crystal & space group & system & method & remark & result \\
\hline
pristine am-Al₂O₃ surface & - & S atom (bonded to 2 H, and to Al of the surface; donating an H bond to O) of intact adsorbed H2S, coverage 0.90 per nm² & r²SCAN on r²SCAN+rVV10 geometries & one small patch, and a learned potential made the glass; at best metastable, as a reacted form is lower & Bader charge of S (ground state) -0.07 e; Bader charge of S (with the core hole, counting its charge) -0.12 e; adsorbate's gain of Bader electrons with the core hole (which overstates the charge transfer) 0.20 \\
GaN (gallium mononitride) & P6₃mc, No. 186 & substitutional S on the N site at the (11-20) prismatic stacking fault, with a shift of 1/2[1-101], charge +1 & DFT (r2SCAN) & - & Bader charge of S (on the site nearest the fault plane) -1.08 e; distance from S to its nearest atom (on the site nearest the fault plane) 2.221 Å; Bader charge of S (far from the fault) -1.06 e; distance from S to its nearest atom (far from the fault) 2.254 Å \\
HfO₂(001) (monoclinic, aminated, 3.8 bridging NH₂ + 3.8 bridging OH per nm²) & - & S atom (bonded to H and C, and to Hf of the surface; accepting an H bond from N) of intact adsorbed EtSH, coverage 0.95 per nm² & r²SCAN on r²SCAN+rVV10 geometries & the surface is metastable, as it has a lower form & Bader charge of S (ground state) -0.03 e; Bader charge of S (with the core hole, counting its charge) -0.05 e; adsorbate's gain of Bader electrons with the core hole (which overstates the charge transfer) 0.16 \\
alpha-quartz silicon(IV) oxide & - & defect pair of magnesium on the silicon site and sulfur on the oxygen site, charge 0, atom: S with 1 O at 1.74 Å and 1 Si at 2.16 Å, part of the defect & DFT (r2SCAN) & - & Bader charge of S (ground state) -0.13 e \\
adsorbate-free Si(100) with buckled Si-Si dimers in a p(2×2) arrangement & - & S atom (bonded to 4 F, and to 2 Si of the surface) of intact adsorbed SF4, coverage 0.85 per nm² & r²SCAN on r²SCAN+rVV10 geometries & at best metastable, as a reacted form is lower & Bader charge of S (ground state) 1.65 e \\
2H-MoS2 & P63/mmc & P on S's site next to interstitial H, 2H polytype, at the measured lattice, charge 0 & DFT (r2SCAN) & - & Bader charge of S (mean over 5 atoms 4.9 Å from the defect's centre) -0.63 e \\
GaAs (gallium monoarsenide) & F-43m, No. 216 & sulfur on an arsenic site at an antiphase domain boundary lying on (110), after sliding sideways from the ideal structure, charge +1 & r²SCAN (VASP) & - & Bader charge of S (on the site nearest the fault plane) -0.8 e; shortest S-As distance (on the site nearest the fault plane) 2.378 Å; displacement of S off its site (on the site nearest the fault plane) 0.06 Å; Bader charge of S (far from the fault) -0.9 e; shortest S-Ga distance (far from the fault) 2.491 Å; displacement of S off its site (far from the fault) 0.00 Å \\
IrAl & Pm-3m, No. 221 & S bound to the Ir vacancy, S next to 8 Al and 1 Ir & DFT (r2SCAN) & the real crystal is probably full of vacancies, unlike this ideal one & Bader charge of S -1.55 e; Bader volume of S 17.9 Å³ \\